Calculated properties

When a Bi-for-As substitution (BiAs) in ordered In0.75Al0.25As (P-43m, No. 215) (an ordered alloy, in the growth that favours it most, with chemical potentials relative to the elements of 0 eV for Bi and -0.64 eV for As) is calculated with r2SCAN+rVV10 with HSE06 band edges (remark: the defect may not keep this charge in a larger cell; not checked against measurements), the energy of formation for net charge +2 with the electron chemical potential at the VBM is 1.46 eV.

When an I-for-Te substitution (ITe) in BiSbTe3 (P2/m, No. 10) (an ordered alloy, on the 2n site with 1 Sb + 2 Bi neighbours at a mean 3.04 Å, in the growth that favours it most, with chemical potentials relative to the elements of -1.06 eV for I and -0.22 eV for Te) is calculated with r2SCAN+rVV10 with HSE06 band edges + a hydrogenic model with r2SCAN's band mass (remark: an unsure finite-size correction; not checked against measurements), the energy of formation for net charge 0 with the electron chemical potential at the VBM is 1.09 eV.

We ran r2SCAN+rVV10 with HSE06 band edges on an interstitial Zn atom (Zn_{i}) in rock-salt lead monoselenide (Fm-3m, No. 225) (in the growth that favours it most, with chemical potentials relative to the elements of -0.32 eV for Zn) (remark: a lower state may be missing; not checked against measurements) and found that its energy of formation for net charge +2 with the electron chemical potential at the VBM is 0.14 eV and its midgap formation energy is 0.86 eV.

We ran HSE06 on Ni on Ba's site in rhombohedral BaTiO3 (R3m) (with the pure elements as reservoirs) (remark: a hybrid suits this metal reservoir poorly; not checked against measurements) and found that its energy of formation for net charge -2 with the electron chemical potential at the VBM is 12.49 eV.

We ran r2SCAN with HSE06 band edges on an interstitial Zn atom (Zn_{i}) in ordered In0.25Al0.75P (P-43m, No. 215) (an ordered alloy, in the growth that favours it most, with chemical potentials relative to the elements of 0 eV for Zn) (remark: a lower state may be missing; not checked against measurements) and found that its energy of formation for net charge +2 with the electron chemical potential at the VBM is -0.59 eV, its energy of formation for net charge +1 with the electron chemical potential at the VBM is 1.17 eV, its energy of formation for net charge 0 with the electron chemical potential at the VBM is 3.00 eV and its midgap formation energy is 1.81 eV.

When a K-for-Al substitution (KAl) in ordered Ga0.5Al0.5Sb (P-4m2, No. 115) (an ordered alloy, in the growth that favours it most, with chemical potentials relative to the elements of -1.19 eV for K and -0.4 eV for Al) is calculated with r2SCAN+rVV10 with HSE06 band edges (remark: not converged with the cell's size; not checked against measurements), the energy of formation for net charge -1 with the electron chemical potential at the VBM is 3.98 eV, the energy of formation for net charge -2 with the electron chemical potential at the VBM is 4.45 eV and the midgap formation energy is 3.35 eV.

We ran r2SCAN with HSE06 band edges on Ir on Ga's site in GaAl3P4 (P-43m) (an ordered alloy, in the growth that favours it most, with chemical potentials relative to the elements of -1.21 eV for Ir and -0.42 eV for Ga) (remark: not checked against measurements) and found that its energy of formation for net charge +2 with the electron chemical potential at the VBM is 1.76 eV, its energy of formation for net charge +1 with the electron chemical potential at the VBM is 2.15 eV, its energy of formation for net charge 0 with the electron chemical potential at the VBM is 3.17 eV, its energy of formation for net charge -1 with the electron chemical potential at the VBM is 4.63 eV, its energy of formation for net charge -2 with the electron chemical potential at the VBM is 7.04 eV and its midgap formation energy is 3.17 eV.

We ran r2SCAN with HSE06 band edges on an interstitial Cr atom (Cr_{i}) in ordered AlSb0.125As0.875 (F-43m, No. 216) (an ordered alloy, in the growth that favours it most, with chemical potentials relative to the elements of -0.11 eV for Cr) (remark: a lower state may be missing; the defect may not keep this charge in a larger cell; an unsure finite-size correction; not checked against measurements) and found that its energy of formation for net charge +3 with the electron chemical potential at the VBM is 1.04 eV.